{"formula": "Ba3SrN4Br2", "sg": "P1", "case": "on the lattice of Ba3SrN4I2", "xc": "r²SCAN", "lowest zone-center optical phonon frequency (negative if imaginary) [cm-1]": 51.15}
{"formula": "rhombohedral RbBrCl2", "sg": "R-3m", "xc": "HSE", "lowest zone-center optical phonon frequency (negative if imaginary) [cm-1]": 42.45}
{"formula": "monoclinic Sr2Ga2O5", "sg": "C2/m", "xc": "GGA-PBEsol", "lowest zone-center optical phonon frequency (negative if imaginary) [cm-1]": 107.8, "lattice thermal conductivity (κxx + κyy + κzz)/3 at 300 K [W/m-K]": 3.693, "isotopically pure lattice thermal conductivity κ_pure at 300 K, averaged over x, y and z [W/m-K]": 3.699}
{"formula": "orthorhombic selenium dioxide", "sg": "Pmc21", "case": "under uniaxial strain of +3% in the [010] direction", "xc": "HSE06+D3", "lowest zone-center optical phonon frequency (negative if imaginary) [cm-1]": 34.65}
{"formula": "FeTaF6", "sg": "Fm-3m", "case": "+2% uniaxial strain along [001]", "xc": "GGA-PBEsol", "lowest zone-center optical phonon frequency (negative if imaginary) [cm-1]": 38.92}
{"formula": "monoclinic Cd5ZnSeS3Te2", "sg": "Cm", "case": "under biaxial strain of -3% in the (010) plane, other dimensions fixed", "xc": "Stillinger-Weber (force field)", "lowest zone-center optical phonon frequency (negative if imaginary) [cm-1]": 71.73}
{"formula": "trigonal BaLuO6I", "sg": "P312", "xc": "r²SCAN", "lowest zone-center optical phonon frequency (negative if imaginary) [cm-1]": 68.23}
{"formula": "tetragonal RbMgTlF4", "sg": "I4mm", "case": "ε_biax = -2.4% in the (001) plane", "xc": "r2SCAN+D4", "lowest zone-center optical phonon frequency (negative if imaginary) [cm-1]": 58.07, "direction-averaged optical dielectric constant": 2.690, "n∞ (orientational average)": 1.640, "optical birefringence (extraordinary minus ordinary)": -0.066}
{"formula": "epsilon-indium monoselenide", "case": "+1.5% axial strain along [11-20] at fixed cross-section", "xc": "HSE06+D3", "lowest zone-center optical phonon frequency (negative if imaginary) [cm-1]": 11.58}
{"formula": "rhombohedral K2TlAsCl6", "sg": "R3", "case": "ε_biax = +1.6% in the (11-20) plane", "xc": "r²SCAN", "lowest zone-center optical phonon frequency (negative if imaginary) [cm-1]": 34.79}
{"formula": "rhombohedral LiGaSSe", "sg": "R3m", "xc": "r2SCAN+D3(BJ)", "lowest zone-center optical phonon frequency (negative if imaginary) [cm-1]": -163.5}
{"formula": "V6N", "sg": "P-31m", "case": "on the lattice of Mn6N", "xc": "r²SCAN", "lowest zone-center optical phonon frequency (negative if imaginary) [cm-1]": -193.0}
{"formula": "triclinic BiTeH", "sg": "P-1", "xc": "r2SCAN+rVV10", "lowest zone-center optical phonon frequency (negative if imaginary) [cm-1]": -38.30}
{"formula": "tetragonal Au2InGaS4", "sg": "I-4", "case": "with the lattice vectors of Ag2InGaS4", "xc": "r²SCAN", "lowest zone-center optical phonon frequency (negative if imaginary) [cm-1]": -49.39}
{"formula": "triclinic Ag2Hg2Sc2TeS5", "sg": "P1", "xc": "PET-OMAD-S (machine-learned potential)", "lowest zone-center optical phonon frequency (negative if imaginary) [cm-1]": 21.53}
{"formula": "Ba4Cl3FAt4", "sg": "I-42m", "xc": "r2SCAN+D3(BJ)", "lowest zone-center optical phonon frequency (negative if imaginary) [cm-1]": 24.10}
{"formula": "trigonal In4NPAs2", "sg": "P3m1", "case": "ε_biax = +3% in the (10-10) plane", "xc": "SevenNet-0 (machine-learned potential)", "lowest zone-center optical phonon frequency (negative if imaginary) [cm-1]": 24.91}
{"formula": "monoclinic PbCdBr2I2", "sg": "C2/m", "case": "applied [010]–[001] shear of +3.38%", "xc": "DFT-LDA", "lowest zone-center optical phonon frequency (negative if imaginary) [cm-1]": 32.24}
{"formula": "trigonal hafnium tungstate", "sg": "P-3m1", "xc": "optB88-vdW", "lowest zone-center optical phonon frequency (negative if imaginary) [cm-1]": 99.74}
{"formula": "tetragonal CuHg2InTe4", "sg": "I-42m", "xc": "PET-OMAD-S (machine-learned potential)", "lowest zone-center optical phonon frequency (negative if imaginary) [cm-1]": 24.14}
{"formula": "rhombohedral Ta2BeNb3", "sg": "R-3m", "xc": "GGA-PBEsol", "lowest zone-center optical phonon frequency (negative if imaginary) [cm-1]": 24.52}
{"formula": "rhombohedral BaPdLiIn", "sg": "R3m", "xc": "HSE", "lowest zone-center optical phonon frequency (negative if imaginary) [cm-1]": 52.78}
{"formula": "Ba4Se3Te", "sg": "I4/mmm", "case": "+0.5% uniaxial strain along [110]", "xc": "GGA-PBEsol", "lowest zone-center optical phonon frequency (negative if imaginary) [cm-1]": 46.69, "direction-averaged optical dielectric constant": 5.700, "n∞ (orientational average)": 2.388}
{"formula": "IBr3", "sg": "P-1", "case": "at 2 GPa", "xc": "r2SCAN+D3(BJ)", "lowest zone-center optical phonon frequency (negative if imaginary) [cm-1]": 47.24}